When an N atom (in C6H20N4Ta; bonded to 2 C and Ta; accepting an H bond from O) of the adsorbed product of the step O-Ta(NMe2)4* + NH3 → O-Ta(NH2)(NMe2)3* + HNMe2 (earlier: Ta(NMe2)5 binds at O-H and loses NMe2 as HNMe2) on hydroxylated α-cristobalite SiO2(101) (single silanols, 4.9 OH/nm²) (coverage 0.61 per nm²) is calculated with r2SCAN+rVV10 (remark: the product may have lower forms), the bond length N-C is 1.46 Å, the bond length N-Ta is 1.99 Å, the hydrogen-bond length from H to its acceptor (accepted from O) is 1.97 Å and the height above the adsorbate-free surface's top heavy atom is 1.9 Å.